{"compound": "monoclinic ordered Sn0.5Ge0.5", "space_group": "Cm, no. 8", "system": "As(Ge) center (next to 2 Ge and 2 Sn), substituted fraction x = 1/18", "method": "HSE06", "near-Fermi-level density of states (DOS, window half-width ≈ 0.4 eV) [states/eV per atom]": 0.102}
{"compound": "tetragonal Cr3WNb4N4", "space_group": "P4mm, no. 99", "system": "neutral Va(Cr) center (site 3 of 3), 48-atom supercell", "method": "r2SCAN-L", "near-Fermi-level density of states (DOS, window half-width ≈ 0.4 eV) [states/eV per atom]": 0.404}
{"compound": "hexagonal VTa4N5", "space_group": "P-6m2, no. 187", "system": "Bi(V) center, substituted fraction x = 1/4", "method": "r2SCAN", "near-Fermi-level density of states (DOS, window half-width ≈ 0.4 eV) [states/eV per atom]": 0.183}
{"compound": "orthorhombic HfBe2", "space_group": "Cmmm, no. 65", "method": "LDA", "near-Fermi-level density of states (DOS, window half-width ≈ 0.4 eV) [states/eV per atom]": 0.604}
{"compound": "orthorhombic Ir5Ca2B4", "space_group": "Fmmm, no. 69", "system": "neutral Va(Ir) center (site 3 of 3), 44-atom supercell", "method": "r2SCAN", "near-Fermi-level density of states (DOS, window half-width ≈ 0.4 eV) [states/eV per atom]": 0.304}
{"compound": "ε-titanium monoxide", "system": "Rh(Ti) center (3-fold site), substituted fraction x = 1/18", "method": "PBEsol", "near-Fermi-level density of states (DOS, window half-width ≈ 0.4 eV) [states/eV per atom]": 0.267}
{"compound": "triclinic V2TiZrSi8", "space_group": "P1, no. 1", "method": "PBEsol", "near-Fermi-level density of states (DOS, window half-width ≈ 0.4 eV) [states/eV per atom]": 0.495}
{"compound": "tetragonal NiCuSrP2", "space_group": "I-4m2, no. 119", "system": "Ag(Ni) center, substituted fraction x = 1/5", "method": "LDA", "near-Fermi-level density of states (DOS, window half-width ≈ 0.4 eV) [states/eV per atom]": 0.292}
{"compound": "hexagonal AlNb4SiC2", "space_group": "P-6m2, no. 187", "method": "LDA", "near-Fermi-level density of states (DOS, window half-width ≈ 0.4 eV) [states/eV per atom]": 0.394}
{"compound": "orthorhombic RuWNbTi", "space_group": "Pmmm, no. 47", "system": "neutral Va(Ru) center, 32-atom supercell", "method": "PBEsol", "near-Fermi-level density of states (DOS, window half-width ≈ 0.4 eV) [states/eV per atom]": 0.720}
{"compound": "tetragonal Ga2MgCa", "space_group": "P4/mmm, no. 123", "system": "Al(Mg) center, substituted fraction x = 1/8", "method": "r2SCAN", "near-Fermi-level density of states (DOS, window half-width ≈ 0.4 eV) [states/eV per atom]": 0.309}
{"compound": "α′-InAg3", "space_group": "Pm-3m, no. 221", "system": "Ti(In) center, substituted fraction x = 1/8", "method": "HISS", "near-Fermi-level density of states (DOS, window half-width ≈ 0.4 eV) [states/eV per atom]": 0.276}
{"compound": "tetragonal Ga6CoLa", "space_group": "P4/mmm, no. 123", "system": "neutral Va(Ga) center (next to 2 Co and 3 Ga), 32-atom supercell", "method": "HSE06", "near-Fermi-level density of states (DOS, window half-width ≈ 0.4 eV) [states/eV per atom]": 0.324}
{"compound": "orthorhombic La3CaSe4", "space_group": "Cmmm, no. 65", "system": "S(Se) center (next to 2 Ca and 4 La), substituted fraction x = 1/16", "method": "r2SCAN+D3(BJ)", "near-Fermi-level density of states (DOS, window half-width ≈ 0.4 eV) [states/eV per atom]": 0.505}
{"compound": "rhombohedral Al7Ga7O12F2", "space_group": "R-3, no. 148", "system": "pair in the far arrangement", "method": "r2SCAN", "near-Fermi-level density of states (DOS, window half-width ≈ 0.4 eV) [states/eV per atom]": 0.093}
{"compound": "rhombohedral Ni3PdGeSi3", "space_group": "R3, no. 146", "system": "Au(Pd) center, substituted fraction x = 1/4", "method": "rev-vdW-DF2", "near-Fermi-level density of states (DOS, window half-width ≈ 0.4 eV) [states/eV per atom]": 0.421}